When SiH2(NMe2)2 adsorbed on α-quartz SiO2(0001) with 9.7 geminal silanols per nm² (adsorbed without dissociation, 0.70/nm²) is calculated with r²SCAN+rVV10, the minimum H-bond length, surface O-H···N (H···acceptor distance) is 1.56 Å, the maximum change in Si–N bond length upon adsorption is 0.057 Å, the maximum change in C–N bond length upon adsorption is 0.025 Å and the maximum change in Si–H bond length upon adsorption is -0.011 Å. We ran r²SCAN+rVV10 on SiPh(OMe)3 adsorbed on hydroxylated α-Al2O3(0001), with 15.3 bridging OH per nm² (adsorbed without dissociation, 0.73/nm²) and found that its shortest H···O hydrogen-bond distance (surface O-H donor) is 2.02 Å, its maximum change in C–O bond length upon adsorption is 0.017 Å and its maximum change in Si–O bond length upon adsorption is 0.012 Å. When tBuNH2 adsorbed on Si(100)-(2×1), with one OH and one H on each dimer, and every OH on the same side of the row (adsorbed without dissociation, 0.85/nm²) is calculated with r²SCAN+rVV10, the minimum H-bond length, surface O-H···N (H···acceptor distance) is 1.57 Å and the maximum change in C–N bond length upon adsorption is 0.011 Å. We ran r²SCAN+rVV10 on butanal adsorbed on β-Si3N4(0001) with 6.0 F and 6.0 NH per nm² (coverage 0.67 per nm², intact) and found that its minimum H-bond length, surface N-H···O (H···acceptor distance) is 2.09 Å. When hexafluorobutadiene adsorbed on TiN(111), with a full layer of O in the places of the next N, and H on one O in three (coverage 1.08 per nm², intact) is calculated with r²SCAN+rVV10 (remark: an idealized termination; at best metastable, as a reacted form is lower in r2SCAN+rVV10), the minimum H-bond length, surface O-H···F (H···acceptor distance) is 1.96 Å.